Simulation summary

CuPd (Pm-3m), cleavage on the (111) plane, cut between atomic planes 0.86 Å apart, with Cu outermost on one side and Pd on the other
functional: DFT (r2SCAN)
remark: not checked against measurements
relaxed W<sub>sep</sub> (1×1 cell, total for the two surfaces): 3.80 J/m2
unrelaxed work of separation (both surfaces combined): 3.97 J/m2
σ<sub>max</sub> of the rigid traction–separation curve: 22.8 GPa
separation δ at maximum traction: 0.6 Å
rigid separation energy per cut bond: 0.32 eV

zinc-blende InP (F-43m), In on P's site, net spin 3 μB at charge +1 and 2 μB at charge 0
functional: HISS
remark: from an extrapolated curve; such barriers missed their lab check, and real ones can be far lower
electron capture barrier E<sub>b</sub> (classical, CCD, initial charge state q = +1): 0.26 eV

the reaction Mo((CH3)3CN)2(N(CH3)2)2* → Mo((CH3)3CN)2(CH3NCH2)(N(CH3)2)* + H* on Mo(321) precovered with 5.4 CH3 per nm², 1.67 nm² cell
functional: harmonic transition-state theory on r2SCAN+rVV10//rev-vdW-DF2
remark: the same calculation in rev-vdW-DF2 missed its lab check on clean surfaces' barriers; the barrier may be far too high, as the path may not begin at the reactant's lowest pose; the layer rearranges into a higher form than its reference, and a lower one may exist; the search may have missed a lower arrangement of the layer; may be too fast, as any rise to the separated fragments isn't counted
log10(s<sub>r</sub>) at 300 °C, with s<sub>r</sub> the reactive sticking coefficient without blocking by the layer: -1.4

(111) face of bare palladium, ordered monolayer of the phosphonic acid C18H39O3P (R-PO(OH)2 → RPO3H* + ½ H2, R = octadecyl)
functional: optB88-vdW on rev-vdW-DF2 geometries
remark: not checked against measurements; r2SCAN+rVV10's magnetism here may be an artefact; a small difference, which magnifies errors; at one density or more, without spin, though the layer may be magnetic
reaction energy per additional molecule as coverage goes from 3.81 to 4.36 nm⁻² (negative if favourable): -2.6 eV
reaction energy per additional molecule as coverage goes from 4.36 to 5.09 nm⁻² (negative if favourable): -1.8 eV